First-principles data

Q: What does DFT (r2SCAN) give for ScRhPtIn in I-4m2?
A: The density of states at the Fermi level with spin-orbit coupling is 0.26 per eV per atom.